the reaction AlH(CH3)2* → Al(CH3)2* + H* on Al/Ni-terminated NiAl(110) precovered with 3.2 CH2CHCH2 per nm², 0.94 nm² cell; rev-vdW-DF2; Al-H distance in the transition state (breaking bond) 3.21 Å; magnitude of the transition state's imaginary frequency (rigid slab) 191 cm-1; net Bader charge on the adsorbate in the transition state -0.05 e; zero-point correction to the forward barrier -0.05 eV